Relaxed structures from a DFT study of vanadium (V, which isn't a vacancy) on Ta's site in Ta2O5 (C2/c)

They can include metastable forms and reference structures, such as a clean host or a free molecule. Learned potentials proposed many of the starting structures, and made any amorphous part.

A periodic cell (O50Ta19V, charge +2), relaxed in DD-RSH-CAM with forces of up to 0.21 eV/Å left:
70
Lattice="6.4114 -7.3006 0.0282 -7.7548 -2.4335 5.341 -5.068 -7.3006 -5.3974" pbc="T T T"
Ta -0.783 -13.377 -4.155
V -3.675 -6.179 -4.196
Ta -3.6 -10.917 -3.974
O -5.32 -6.636 -4.024
O -1.786 -14.92 -3.353
O -1.772 -10.044 -3.357
O -3.588 -4.701 -2.967
O -4.272 -9.505 -2.817
O -0.838 -7.457 -2.668
O -0.813 -12.425 -2.592
O -7.214 -9.986 -2.599
O -3.262 -11.833 -2.023
O 3.125 -9.443 -1.995
O -3.28 -7.03 -1.916
Ta -1.382 -10.865 -1.534
O 0.446 -10.381 -1.458
Ta -7.849 -8.485 -1.514
O -6.085 -7.853 -1.379
Ta -1.523 -6.177 -1.375
O 0.288 -5.453 -1.361
Ta -4.264 -13.271 -1.268
O -6.077 -12.749 -1.343
Ta -4.292 -8.507 -1.279
Ta 2.056 -6.053 -1.223
Ta 2.227 -10.903 -1.053
O -8.894 -11.813 -0.709
O -2.419 -9.418 -0.695
O -2.517 -14.262 -0.634
O 3.972 -6.996 -0.628
O -2.431 -4.555 -0.612
O -4.915 -5.19 -0.184
O -5.009 -14.983 -0.118
O -4.932 -10.003 -0.107
O 1.465 -7.544 -0.077
O 1.474 -2.682 -0.122
O -7.895 -14.332 0.079
O -1.414 -11.814 0.107
O -7.921 -9.446 0.055
O -1.478 -2.218 0.131
O -1.455 -7.078 0.171
O -3.974 -12.507 0.623
O -10.461 -9.997 0.621
O -3.986 -2.784 0.611
O -3.961 -7.674 0.688
O 2.474 -5.197 0.686
Ta -8.51 -10.914 1.147
Ta -8.473 -5.904 1.097
O -6.779 -11.603 1.317
O -0.345 -9.199 1.349
Ta -2.15 -8.576 1.278
O -6.773 -6.749 1.278
Ta -2.036 -3.706 1.285
Ta -4.989 -10.926 1.442
Ta -4.973 -6.134 1.401
O -0.292 -4.362 1.386
Ta 1.386 -8.458 1.499
O -3.143 -10.101 2.021
O -3.132 -5.201 2.007
O -10.002 -7.512 2.116
O -5.63 -4.621 2.509
O -5.626 -9.494 2.585
O 0.773 -7.036 2.619
O -8.582 -5.143 2.744
O -2.159 -7.576 2.804
O -4.65 -6.968 3.338
O -4.638 -2.108 3.311
Ta -2.806 -6.091 3.91
Ta -2.801 -10.965 3.956
O -1.025 -10.319 4.014
Ta -5.643 -3.65 4.037

A periodic cell (O50Ta19V, charge +1, net moment 1 μB), relaxed in DD-RSH-CAM with forces of up to 0.16 eV/Å left:
70
Lattice="6.4114 -7.3006 0.0282 -7.7548 -2.4335 5.341 -5.068 -7.3006 -5.3974" pbc="T T T"
Ta -0.722 -13.388 -4.134
O -5.28 -6.66 -4.078
V -3.643 -6.064 -4.065
Ta -3.609 -10.948 -3.976
O -1.761 -14.916 -3.38
O -1.794 -10.052 -3.369
O 2.234 -12.067 -2.762
O -4.262 -9.496 -2.79
O -0.785 -12.412 -2.604
O -7.208 -9.978 -2.611
O -0.902 -7.549 -2.568
O -3.29 -6.992 -2.063
O -3.286 -11.843 -2.048
O 3.123 -9.442 -2.024
Ta -7.88 -8.509 -1.485
Ta -1.361 -6.014 -1.456
Ta -1.414 -10.932 -1.445
O 0.368 -10.326 -1.362
O -6.092 -7.852 -1.367
Ta -4.238 -13.32 -1.293
O -6.054 -12.75 -1.342
Ta 2.147 -11.023 -1.266
O 0.388 -5.384 -1.323
Ta -4.386 -8.655 -1.181
Ta 2.174 -6.077 -1.223
O -2.501 -14.277 -0.681
O -8.884 -11.812 -0.689
O -2.471 -9.412 -0.683
O 3.975 -6.965 -0.654
O -2.439 -4.538 -0.682
O -5.014 -10.078 -0.137
O 1.476 -7.534 -0.093
O -4.928 -5.147 -0.127
O 1.468 -2.642 -0.093
O -4.967 -14.894 -0.01
O -7.876 -14.347 0.054
O -1.496 -11.931 0.069
O -7.908 -9.465 0.075
O -1.487 -7.033 0.067
O -1.473 -2.168 0.086
O -3.98 -7.648 0.632
O -3.956 -2.773 0.636
O -3.985 -12.524 0.664
O -10.438 -9.949 0.666
O 2.486 -5.183 0.688
Ta -8.564 -10.94 1.201
Ta -2.116 -8.505 1.219
Ta -8.551 -6.122 1.219
Ta -2.119 -3.645 1.237
O -0.333 -9.164 1.314
O -6.749 -6.74 1.313
O -0.331 -4.293 1.337
O -6.789 -11.587 1.364
Ta 1.455 -8.536 1.425
Ta -4.974 -6.094 1.433
Ta -4.984 -11.005 1.486
O -3.151 -10.058 1.986
O -9.526 -7.636 1.975
O -3.129 -5.18 2.009
O -5.614 -9.494 2.576
O 0.802 -7.079 2.628
O -5.621 -4.607 2.57
O -8.55 -5.116 2.745
O -2.146 -7.527 2.76
O -4.61 -6.964 3.336
O -4.621 -2.098 3.332
Ta -2.777 -10.946 3.902
Ta -2.778 -6.057 3.916
O -1.016 -10.267 4.001
Ta -5.65 -3.614 4.094

A periodic cell (O50Ta19V), relaxed in DD-RSH-CAM with forces of up to 0.23 eV/Å left:
70
Lattice="6.4114 -7.3006 0.0282 -7.7548 -2.4335 5.341 -5.068 -7.3006 -5.3974" pbc="T T T"
Ta -0.728 -13.399 -4.14
O -5.272 -6.666 -4.051
Ta -3.621 -10.95 -3.963
V -3.637 -6.079 -4.008
O -1.765 -14.922 -3.377
O -1.793 -10.062 -3.365
O 2.218 -12.008 -2.801
O -4.274 -9.507 -2.798
O -0.794 -12.418 -2.611
O -7.215 -9.986 -2.622
O -0.78 -7.566 -2.576
O -3.291 -11.857 -2.04
O 3.127 -9.425 -2.014
O -3.274 -6.983 -2.031
Ta -7.85 -8.515 -1.485
Ta -1.483 -6.092 -1.487
Ta -1.421 -10.934 -1.438
O 0.359 -10.326 -1.363
O -6.078 -7.852 -1.387
O 0.324 -5.436 -1.35
Ta -4.244 -13.34 -1.27
O -6.059 -12.774 -1.334
Ta 2.151 -10.999 -1.294
Ta -4.276 -8.474 -1.295
Ta 2.102 -6.06 -1.228
O -2.49 -14.284 -0.682
O -8.884 -11.823 -0.702
O -2.451 -9.408 -0.69
O -2.452 -4.531 -0.682
O 3.969 -6.969 -0.646
O -4.934 -9.976 -0.124
O 1.474 -7.537 -0.079
O -4.933 -5.128 -0.125
O 1.469 -2.66 -0.09
O -4.942 -14.922 0.029
O -7.878 -14.351 0.063
O -1.492 -11.937 0.074
O -7.901 -9.47 0.065
O -1.494 -7.043 0.084
O -1.475 -2.172 0.095
O -3.96 -2.769 0.642
O -3.974 -12.517 0.654
O -10.426 -9.973 0.678
O -3.967 -7.628 0.66
O 2.477 -5.193 0.69
Ta -8.556 -10.941 1.211
Ta -2.124 -8.514 1.232
Ta -8.553 -6.127 1.228
Ta -2.12 -3.657 1.225
O -6.772 -11.587 1.304
O -0.337 -9.168 1.327
O -6.752 -6.739 1.312
O -0.337 -4.308 1.336
Ta -4.981 -10.943 1.407
Ta 1.452 -8.545 1.435
Ta -4.974 -6.086 1.424
O -3.135 -10.06 1.994
O -9.541 -7.644 1.961
O -3.131 -5.186 2.009
O -5.609 -9.491 2.582
O 0.797 -7.091 2.643
O -5.622 -4.605 2.579
O -8.556 -5.12 2.747
O -2.149 -7.538 2.775
O -4.629 -6.964 3.348
O -4.625 -2.104 3.339
Ta -2.805 -10.946 3.908
Ta -2.796 -6.065 3.921
O -1.026 -10.282 4.012
Ta -5.655 -3.612 4.108

A periodic cell (O50Ta19V, charge -1, net moment 1 μB), relaxed in DD-RSH-CAM with forces of up to 0.21 eV/Å left:
70
Lattice="6.4114 -7.3006 0.0282 -7.7548 -2.4335 5.341 -5.068 -7.3006 -5.3974" pbc="T T T"
Ta -0.67 -13.439 -4.132
Ta -3.62 -10.975 -3.967
O -5.358 -6.72 -4.037
V -3.586 -6.002 -3.967
O -1.773 -14.939 -3.368
O -1.802 -10.07 -3.372
O 2.141 -11.94 -2.783
O -4.274 -9.502 -2.8
O -0.81 -12.418 -2.597
O -7.203 -9.99 -2.62
O -0.792 -7.561 -2.589
O -3.31 -11.863 -2.027
O 3.127 -9.409 -2.011
O -3.274 -6.965 -2.047
Ta -1.429 -10.958 -1.463
Ta -7.844 -8.511 -1.487
Ta -1.479 -6.087 -1.483
O -6.071 -7.851 -1.381
O 0.325 -5.436 -1.352
Ta -4.266 -13.375 -1.25
O -6.064 -12.77 -1.338
Ta 2.128 -10.971 -1.279
O 0.336 -10.297 -1.348
Ta -4.269 -8.476 -1.3
Ta 2.105 -6.06 -1.212
O -2.458 -14.274 -0.68
O -8.861 -11.85 -0.719
O -2.456 -9.401 -0.699
O -2.462 -4.531 -0.688
O 3.966 -6.97 -0.641
O -4.934 -9.963 -0.12
O 1.473 -7.549 -0.082
O -4.941 -5.113 -0.116
O 1.452 -2.696 -0.105
O -4.902 -14.909 -0.02
O -7.889 -14.357 0.065
O -1.487 -11.918 0.084
O -7.871 -9.469 0.06
O -1.485 -7.041 0.081
O -1.478 -2.179 0.085
O -10.349 -10.093 0.595
O -3.967 -12.501 0.663
O -3.959 -7.617 0.656
O 2.431 -5.189 0.672
O -3.956 -2.762 0.667
Ta -8.591 -10.935 1.191
Ta -2.13 -8.521 1.222
Ta -8.543 -6.104 1.22
Ta -2.126 -3.66 1.228
O -6.768 -11.583 1.287
O -0.338 -9.164 1.332
O -6.751 -6.734 1.314
O -0.347 -4.312 1.337
Ta -4.999 -10.94 1.406
Ta 1.456 -8.538 1.448
Ta -4.976 -6.069 1.435
O -3.129 -10.055 1.999
O -9.518 -7.62 1.976
O -3.117 -5.194 2.001
O -5.607 -9.489 2.588
O 0.794 -7.084 2.633
O -5.596 -4.618 2.592
O -8.549 -5.11 2.749
O -2.144 -7.547 2.767
O -4.625 -6.978 3.343
O -4.621 -2.107 3.34
Ta -2.807 -10.942 3.909
Ta -2.796 -6.081 3.928
O -1.022 -10.283 4.01
Ta -5.657 -3.607 4.146

A periodic cell (O50Ta19V, charge -2, net moment 2 μB), relaxed in DD-RSH-CAM with forces of up to 0.26 eV/Å left:
70
Lattice="6.4114 -7.3006 0.0282 -7.7548 -2.4335 5.341 -5.068 -7.3006 -5.3974" pbc="T T T"
Ta -0.678 -13.446 -4.14
O -5.413 -6.763 -4.053
Ta -3.629 -11.002 -3.932
V -3.571 -6.057 -3.879
O -1.775 -14.95 -3.368
O -1.795 -10.064 -3.38
O 2.125 -11.886 -2.775
O -4.28 -9.49 -2.801
O -0.793 -12.425 -2.595
O -7.196 -9.989 -2.621
O -0.796 -7.55 -2.597
O -3.283 -11.839 -2.041
O 3.13 -9.391 -2.005
O -3.267 -6.974 -2.003
Ta -1.469 -10.992 -1.472
Ta -7.849 -8.506 -1.479
Ta -1.478 -6.073 -1.473
O -6.092 -12.715 -1.375
O 0.309 -10.289 -1.353
O -6.069 -7.851 -1.373
Ta 2.094 -10.944 -1.273
Ta -4.276 -8.489 -1.288
O 0.327 -5.434 -1.345
Ta -4.348 -13.48 -1.196
Ta 2.103 -6.064 -1.217
O -2.413 -14.264 -0.682
O -8.848 -11.856 -0.728
O -2.462 -9.399 -0.688
O 3.961 -6.967 -0.654
O -2.463 -4.531 -0.685
O -4.904 -14.868 -0.154
O -4.939 -9.963 -0.113
O 1.481 -7.567 -0.104
O -4.947 -5.106 -0.114
O 1.461 -2.697 -0.081
O -7.892 -14.352 0.061
O -1.469 -11.905 0.102
O -7.854 -9.476 0.059
O -1.471 -7.039 0.088
O -1.477 -2.178 0.083
O -10.305 -10.129 0.571
O -3.952 -12.486 0.664
O -3.956 -7.617 0.662
O 2.415 -5.192 0.655
O -3.95 -2.757 0.679
Ta -8.584 -10.945 1.193
Ta -2.121 -8.525 1.214
Ta -8.541 -6.1 1.215
Ta -2.139 -3.653 1.23
O -6.754 -11.596 1.287
O -0.337 -9.171 1.337
O -6.748 -6.734 1.321
O -0.355 -4.309 1.327
Ta -4.993 -10.95 1.41
Ta -4.978 -6.068 1.433
Ta 1.45 -8.513 1.463
O -3.125 -10.052 2.002
O -9.488 -7.597 2
O -3.123 -5.196 1.993
O -5.609 -9.485 2.576
O 0.808 -7.05 2.572
O -5.59 -4.628 2.599
O -8.543 -5.1 2.748
O -2.141 -7.548 2.76
O -4.625 -6.982 3.336
O -4.619 -2.107 3.34
Ta -2.802 -10.94 3.909
Ta -2.789 -6.078 3.923
O -1.017 -10.285 4.012
Ta -5.657 -3.618 4.166

A periodic cell (O50Ta19V, charge -3, net moment 3 μB), relaxed in DD-RSH-CAM with forces of up to 0.15 eV/Å left:
70
Lattice="6.4114 -7.3006 0.0282 -7.7548 -2.4335 5.341 -5.068 -7.3006 -5.3974" pbc="T T T"
Ta -0.685 -13.454 -4.152
O -5.48 -6.833 -4.06
Ta -3.632 -11 -3.925
V -3.563 -6.117 -3.854
O -1.789 -14.951 -3.36
O -1.784 -10.063 -3.394
O -4.28 -9.468 -2.813
O 2.109 -11.869 -2.747
O -0.782 -12.427 -2.59
O -7.19 -9.983 -2.619
O -0.804 -7.553 -2.603
O -3.267 -11.799 -2.072
O 3.142 -9.377 -2.005
O -3.263 -6.992 -1.901
Ta -1.466 -11.001 -1.489
Ta -7.857 -8.502 -1.477
Ta -1.51 -6.074 -1.483
O -6.104 -12.68 -1.395
O 0.302 -10.266 -1.354
O -6.077 -7.848 -1.359
Ta 2.086 -10.935 -1.272
Ta -4.286 -8.499 -1.275
O 0.319 -5.445 -1.339
Ta -4.373 -13.5 -1.178
Ta 2.088 -6.06 -1.221
O -2.416 -14.265 -0.677
O -8.832 -11.867 -0.743
O -2.463 -9.402 -0.68
O 3.95 -6.966 -0.663
O -2.459 -4.526 -0.677
O -4.958 -14.859 -0.227
O -4.937 -9.972 -0.108
O 1.484 -7.576 -0.111
O -4.95 -5.099 -0.105
O 1.457 -2.695 -0.09
O -7.888 -14.355 0.059
O -1.464 -11.901 0.094
O -7.832 -9.48 0.056
O -1.448 -7.034 0.102
O -1.477 -2.177 0.078
O -10.254 -10.173 0.543
O 2.389 -5.186 0.64
O -3.953 -12.489 0.658
O -3.959 -7.624 0.679
O -3.944 -2.748 0.7
Ta -8.573 -10.954 1.187
Ta -2.114 -8.518 1.199
Ta -8.539 -6.095 1.217
Ta -2.149 -3.645 1.229
O -6.736 -11.612 1.284
O -0.336 -9.18 1.343
O -6.743 -6.73 1.32
O -0.357 -4.297 1.327
Ta -4.986 -10.956 1.425
Ta -4.971 -6.067 1.437
Ta 1.445 -8.498 1.475
O -3.121 -10.048 2.003
O -9.435 -7.577 2.02
O -3.114 -5.199 1.989
O 0.809 -7.027 2.546
O -5.619 -9.486 2.568
O -5.579 -4.627 2.595
O -8.53 -5.079 2.744
O -2.137 -7.554 2.759
O -4.633 -6.986 3.334
O -4.618 -2.101 3.344
Ta -2.797 -10.928 3.909
Ta -2.779 -6.085 3.919
O -1.01 -10.277 4.011
Ta -5.655 -3.625 4.175

A periodic cell (O50Ta19V, charge -4), relaxed in DD-RSH-CAM with forces of up to 0.18 eV/Å left:
70
Lattice="6.4114 -7.3006 0.0282 -7.7548 -2.4335 5.341 -5.068 -7.3006 -5.3974" pbc="T T T"
Ta -0.649 -13.438 -4.15
O -5.391 -6.766 -4.028
Ta -3.623 -10.99 -3.908
V -3.539 -6.085 -3.84
O -1.756 -14.953 -3.374
O -1.782 -10.065 -3.366
O 2.135 -11.939 -2.755
O -4.276 -9.494 -2.795
O -0.785 -12.435 -2.589
O -7.176 -9.982 -2.63
O -0.785 -7.543 -2.61
O -3.272 -11.832 -2.041
O 3.136 -9.418 -1.985
O -3.26 -6.997 -1.964
Ta -1.475 -10.999 -1.479
Ta -7.842 -8.496 -1.489
Ta -1.485 -6.051 -1.52
O -6.072 -12.701 -1.369
O 0.317 -10.3 -1.359
O -6.062 -7.841 -1.363
Ta 2.086 -10.969 -1.257
Ta -4.277 -8.503 -1.251
O 0.341 -5.455 -1.317
Ta -4.35 -13.5 -1.159
Ta 2.106 -6.068 -1.18
O -2.408 -14.266 -0.689
O -8.85 -11.859 -0.711
O -2.456 -9.432 -0.682
O -2.459 -4.532 -0.682
O 3.997 -6.972 -0.642
O -4.916 -14.884 -0.135
O -4.933 -9.97 -0.092
O 1.5 -7.569 -0.075
O -4.954 -5.107 -0.103
O 1.463 -2.681 -0.071
O -7.832 -9.482 0.048
O -7.867 -14.351 0.067
O -1.452 -11.93 0.102
O -1.484 -7.05 0.062
O -1.476 -2.184 0.073
O -10.301 -10.099 0.59
O -3.947 -12.495 0.664
O -3.967 -7.616 0.676
O 2.433 -5.175 0.658
O -3.956 -2.771 0.679
Ta -8.565 -10.943 1.178
Ta -2.097 -8.49 1.172
Ta -8.51 -6.105 1.217
Ta -2.119 -3.632 1.205
O -6.754 -11.594 1.302
O -0.325 -9.176 1.328
O -6.737 -6.75 1.338
O -0.341 -4.314 1.324
Ta -4.971 -10.949 1.451
Ta 1.461 -8.532 1.49
Ta -4.951 -6.072 1.465
O -9.499 -7.624 1.926
O -3.159 -10.056 2.008
O -3.115 -5.183 1.992
O -5.614 -9.502 2.601
O 0.812 -7.054 2.593
O -5.598 -4.624 2.605
O -2.121 -7.535 2.77
O -8.519 -5.101 2.757
O -4.593 -6.979 3.334
O -4.591 -2.098 3.364
Ta -2.796 -10.925 3.874
Ta -2.773 -6.096 3.902
O -1.004 -10.28 4.03
Ta -5.651 -3.628 4.184

A periodic cell (O50Ta19V, charge +1, net moment 1 μB), relaxed in DD-RSH-CAM with forces of up to 0.23 eV/Å left:
70
Lattice="6.4114 -7.3006 0.0282 -7.7548 -2.4335 5.341 -5.068 -7.3006 -5.3974" pbc="T T T"
Ta -0.765 -13.382 -4.143
Ta -3.606 -10.948 -3.958
O -5.298 -6.639 -4.002
V -3.778 -5.85 -3.831
O -1.778 -10.066 -3.373
O -1.769 -14.928 -3.347
O 2.136 -11.874 -2.809
O -4.27 -9.499 -2.819
O -0.797 -12.406 -2.607
O -7.22 -10.001 -2.62
O -0.783 -7.58 -2.6
O -3.317 -6.939 -2.087
O -3.294 -11.858 -2.034
O 3.139 -9.408 -1.991
Ta -7.86 -8.528 -1.486
Ta -1.466 -6.09 -1.511
Ta -1.436 -10.948 -1.426
O -6.088 -7.884 -1.362
O 0.329 -5.437 -1.36
O -6.056 -12.779 -1.333
O 0.351 -10.291 -1.336
Ta -4.271 -8.475 -1.312
Ta -4.247 -13.35 -1.238
Ta 2.137 -10.887 -1.163
Ta 2.113 -6.068 -1.248
O -2.486 -14.294 -0.677
O -8.867 -11.849 -0.72
O -2.461 -9.41 -0.71
O -2.461 -4.53 -0.687
O 3.969 -6.975 -0.646
O -4.935 -5.134 -0.152
O -4.93 -9.983 -0.142
O 1.477 -7.534 -0.078
O 1.492 -2.619 -0.068
O -4.946 -14.886 0.083
O -7.88 -14.357 0.057
O -1.48 -11.937 0.086
O -8.008 -9.499 0.076
O -1.502 -7.053 0.057
O -1.466 -2.18 0.108
O -10.393 -10.006 0.648
O -3.958 -7.648 0.629
O -3.966 -2.763 0.641
O -3.944 -12.508 0.655
O 2.48 -5.195 0.688
Ta -8.454 -11.017 1.221
Ta -2.108 -8.514 1.214
Ta -8.537 -6.135 1.232
Ta -2.09 -3.68 1.228
O -6.699 -11.64 1.314
O -0.329 -9.179 1.318
O -6.745 -6.768 1.296
O -0.316 -4.325 1.335
Ta -4.912 -10.925 1.401
Ta -4.962 -6.124 1.38
Ta 1.433 -8.499 1.46
O -3.117 -10.064 1.994
O -9.566 -7.625 1.984
O -3.13 -5.199 1.991
O -5.637 -4.637 2.506
O -5.609 -9.493 2.563
O 0.785 -7.089 2.652
O -2.141 -7.549 2.756
O -8.547 -5.123 2.75
O -4.63 -6.974 3.325
O -4.64 -2.129 3.331
Ta -2.778 -10.947 3.927
Ta -2.788 -6.083 3.905
O -0.998 -10.296 4.006
Ta -5.637 -3.667 4.026

A periodic cell (O50Ta19V, charge -4, net moment 2 μB), relaxed in DD-RSH-CAM with forces of up to 0.14 eV/Å left:
70
Lattice="6.4114 -7.3006 0.0282 -7.7548 -2.4335 5.341 -5.068 -7.3006 -5.3974" pbc="T T T"
Ta -0.683 -13.447 -4.156
O -5.476 -6.824 -4.055
Ta -3.632 -10.99 -3.92
V -3.555 -6.121 -3.843
O -1.778 -14.948 -3.361
O -1.782 -10.064 -3.391
O -4.283 -9.473 -2.813
O 2.108 -11.876 -2.737
O -0.786 -12.426 -2.59
O -7.183 -9.979 -2.625
O -0.805 -7.548 -2.615
O -3.269 -11.803 -2.074
O 3.143 -9.389 -1.995
O -3.269 -7.008 -1.888
Ta -1.469 -10.994 -1.491
Ta -7.858 -8.497 -1.484
Ta -1.509 -6.057 -1.501
O -6.099 -12.68 -1.4
O 0.302 -10.264 -1.356
O -6.08 -7.842 -1.364
Ta 2.083 -10.94 -1.261
Ta -4.289 -8.5 -1.266
O 0.319 -5.452 -1.326
Ta -4.374 -13.496 -1.172
Ta 2.083 -6.066 -1.202
O -2.413 -14.262 -0.685
O -8.835 -11.868 -0.741
O -2.472 -9.426 -0.684
O 3.967 -6.966 -0.661
O -2.464 -4.517 -0.675
O -4.955 -14.853 -0.212
O -4.946 -9.977 -0.105
O 1.487 -7.573 -0.101
O -4.954 -5.096 -0.1
O 1.452 -2.692 -0.09
O -7.886 -14.351 0.061
O -1.457 -11.908 0.089
O -7.827 -9.48 0.052
O -1.476 -7.041 0.092
O -1.478 -2.176 0.073
O -10.254 -10.173 0.545
O 2.398 -5.175 0.645
O -3.949 -12.484 0.653
O -3.988 -7.631 0.684
O -3.945 -2.752 0.701
Ta -8.565 -10.954 1.177
Ta -2.101 -8.5 1.176
Ta -8.533 -6.092 1.215
Ta -2.139 -3.635 1.217
O -6.739 -11.616 1.29
O -0.327 -9.183 1.322
O -6.746 -6.732 1.321
O -0.354 -4.301 1.325
Ta -4.981 -10.946 1.44
Ta -4.964 -6.078 1.446
Ta 1.444 -8.511 1.484
O -3.146 -10.062 2.011
O -9.448 -7.575 1.981
O -3.118 -5.189 1.984
O -5.627 -9.493 2.575
O 0.809 -7.035 2.56
O -5.591 -4.628 2.595
O -2.132 -7.547 2.762
O -8.52 -5.086 2.75
O -4.616 -6.974 3.327
O -4.606 -2.102 3.357
Ta -2.797 -10.916 3.891
Ta -2.779 -6.098 3.902
O -1.005 -10.277 4.015
Ta -5.651 -3.63 4.174
